Calculated properties

## gaseous AsF2, name: arsenic difluoride
binary-encounter-Bethe (BEB) theory on Hartree-Fock orbitals with an ωB97M-V threshold results
remark: not checked against measurements
Maxwellian-averaged ionization rate coefficient at an electron temperature of 2 eV: 1.2e-16 m³/s
Maxwellian-averaged ionization rate coefficient at an electron temperature of 3 eV: 8.2e-16 m³/s
Maxwellian-averaged ionization rate coefficient at an electron temperature of 5 eV: 5.1e-15 m³/s
Maxwellian-averaged ionization rate coefficient at an electron temperature of 10 eV: 2.8e-14 m³/s

## gaseous ZrCp(NH2)3, name: triamido(cyclopentadienyl)zirconium
binary-encounter-Bethe (BEB) theory on Hartree-Fock orbitals with an ωB97M-V threshold results
remark: not checked against measurements; Hartree-Fock's electronic state may differ from DFT's
Maxwellian-averaged ionization rate coefficient at an electron temperature of 2 eV: 8.5e-16 m³/s
Maxwellian-averaged ionization rate coefficient at an electron temperature of 3 eV: 5.8e-15 m³/s
Maxwellian-averaged ionization rate coefficient at an electron temperature of 5 eV: 3.4e-14 m³/s
Maxwellian-averaged ionization rate coefficient at an electron temperature of 10 eV: 1.6e-13 m³/s

## gaseous Ni(CO)(PF3), name: carbonyl(trifluorophosphine)nickel
binary-encounter-Bethe (BEB) theory on Hartree-Fock orbitals with an ωB97M-V threshold results
remark: not checked against measurements; its ionization threshold is unsure; Hartree-Fock's electronic state may differ from DFT's
Maxwellian-averaged ionization rate coefficient at an electron temperature of 2 eV: 2.2e-16 m³/s
Maxwellian-averaged ionization rate coefficient at an electron temperature of 3 eV: 1.5e-15 m³/s
Maxwellian-averaged ionization rate coefficient at an electron temperature of 5 eV: 9e-15 m³/s
Maxwellian-averaged ionization rate coefficient at an electron temperature of 10 eV: 5.2e-14 m³/s

## gaseous MoCpH(CO)2, name: dicarbonyl(cyclopentadienyl)hydridomolybdenum
binary-encounter-Bethe (BEB) theory on Hartree-Fock orbitals with an ωB97M-V threshold results
remark: not checked against measurements; Hartree-Fock's electronic state may differ from DFT's; a ground state's spin is unsure
Maxwellian-averaged ionization rate coefficient at an electron temperature of 2 eV: 1.1e-15 m³/s
Maxwellian-averaged ionization rate coefficient at an electron temperature of 3 eV: 6.4e-15 m³/s
Maxwellian-averaged ionization rate coefficient at an electron temperature of 5 eV: 3.3e-14 m³/s
Maxwellian-averaged ionization rate coefficient at an electron temperature of 10 eV: 1.5e-13 m³/s

## gaseous Sb(SiMe3)3, name: tris(trimethylsilyl)antimony
binary-encounter-Bethe (BEB) theory on Hartree-Fock orbitals with an ωB97M-V threshold results
remark: not checked against measurements
Maxwellian-averaged ionization rate coefficient at an electron temperature of 2 eV: 1.9e-15 m³/s
Maxwellian-averaged ionization rate coefficient at an electron temperature of 3 eV: 1.2e-14 m³/s
Maxwellian-averaged ionization rate coefficient at an electron temperature of 5 eV: 6.5e-14 m³/s
Maxwellian-averaged ionization rate coefficient at an electron temperature of 10 eV: 3.1e-13 m³/s

## gaseous HfOCl2, name: dichlorooxohafnium
binary-encounter-Bethe (BEB) theory on Hartree-Fock orbitals with an ωB97M-V threshold results
remark: not checked against measurements; Hartree-Fock's electronic state may differ from DFT's
Maxwellian-averaged ionization rate coefficient at an electron temperature of 2 eV: 1.5e-16 m³/s
Maxwellian-averaged ionization rate coefficient at an electron temperature of 3 eV: 1.6e-15 m³/s
Maxwellian-averaged ionization rate coefficient at an electron temperature of 5 eV: 1.3e-14 m³/s
Maxwellian-averaged ionization rate coefficient at an electron temperature of 10 eV: 7.3e-14 m³/s

## gaseous SnF4(PMe3), name: tetrafluoro(trimethylphosphine)tin
binary-encounter-Bethe (BEB) theory on Hartree-Fock orbitals with an ωB97M-V threshold results
remark: not checked against measurements
Maxwellian-averaged ionization rate coefficient at an electron temperature of 2 eV: 1.1e-16 m³/s
Maxwellian-averaged ionization rate coefficient at an electron temperature of 3 eV: 1.3e-15 m³/s
Maxwellian-averaged ionization rate coefficient at an electron temperature of 5 eV: 1.2e-14 m³/s
Maxwellian-averaged ionization rate coefficient at an electron temperature of 10 eV: 8.2e-14 m³/s

## gaseous Nb(NMe2)5, name: pentakis(dimethylamido)niobium
binary-encounter-Bethe (BEB) theory on Hartree-Fock orbitals with an ωB97M-V threshold results
remark: not checked against measurements; Hartree-Fock's electronic state may differ from DFT's
Maxwellian-averaged ionization rate coefficient at an electron temperature of 2 eV: 2.1e-15 m³/s
Maxwellian-averaged ionization rate coefficient at an electron temperature of 3 eV: 1.2e-14 m³/s
Maxwellian-averaged ionization rate coefficient at an electron temperature of 5 eV: 6.3e-14 m³/s
Maxwellian-averaged ionization rate coefficient at an electron temperature of 10 eV: 3.1e-13 m³/s

## gaseous Hf(NH2)4, name: tetraamidohafnium
binary-encounter-Bethe (BEB) theory on Hartree-Fock orbitals with an ωB97M-V threshold results
remark: not checked against measurements; Hartree-Fock's electronic state may differ from DFT's
Maxwellian-averaged ionization rate coefficient at an electron temperature of 2 eV: 5.7e-16 m³/s
Maxwellian-averaged ionization rate coefficient at an electron temperature of 3 eV: 4e-15 m³/s
Maxwellian-averaged ionization rate coefficient at an electron temperature of 5 eV: 2.3e-14 m³/s
Maxwellian-averaged ionization rate coefficient at an electron temperature of 10 eV: 1.1e-13 m³/s

## gaseous Fe(CO), name: carbonyliron
binary-encounter-Bethe (BEB) theory on Hartree-Fock orbitals with an ωB97M-V threshold results
remark: not checked against measurements; Hartree-Fock's electronic state may differ from DFT's; a ground state's spin is unsure
Maxwellian-averaged ionization rate coefficient at an electron temperature of 2 eV: 9.8e-16 m³/s
Maxwellian-averaged ionization rate coefficient at an electron temperature of 3 eV: 4.3e-15 m³/s
Maxwellian-averaged ionization rate coefficient at an electron temperature of 5 eV: 1.6e-14 m³/s
Maxwellian-averaged ionization rate coefficient at an electron temperature of 10 eV: 5.9e-14 m³/s

## gaseous Te(CF3), name: (trifluoromethyl)tellurium
binary-encounter-Bethe (BEB) theory on Hartree-Fock orbitals with an ωB97M-V threshold results
remark: not checked against measurements
Maxwellian-averaged ionization rate coefficient at an electron temperature of 2 eV: 3.1e-16 m³/s
Maxwellian-averaged ionization rate coefficient at an electron temperature of 3 eV: 2.1e-15 m³/s
Maxwellian-averaged ionization rate coefficient at an electron temperature of 5 eV: 1.2e-14 m³/s
Maxwellian-averaged ionization rate coefficient at an electron temperature of 10 eV: 5.7e-14 m³/s

## gaseous MnI(CO), name: carbonyliodomanganese
binary-encounter-Bethe (BEB) theory on Hartree-Fock orbitals with an ωB97M-V threshold results
remark: not checked against measurements; Hartree-Fock's electronic state may differ from DFT's
Maxwellian-averaged ionization rate coefficient at an electron temperature of 2 eV: 6.1e-16 m³/s
Maxwellian-averaged ionization rate coefficient at an electron temperature of 3 eV: 3.9e-15 m³/s
Maxwellian-averaged ionization rate coefficient at an electron temperature of 5 eV: 2.1e-14 m³/s
Maxwellian-averaged ionization rate coefficient at an electron temperature of 10 eV: 9e-14 m³/s